PET-MAD-S 1.6+D3(BJ) (machine-learned potential) predicts that trigonal Sn3SiSe8 (P-3m1) has a mean atomic volume of 25 Å^3/atom.

MACE-MPA-0 (machine-learned potential) predicts that Mn2PtGa (Pmmm) (+2% uniaxial strain along [010]) has a mean atomic volume of 14 Å^3/atom.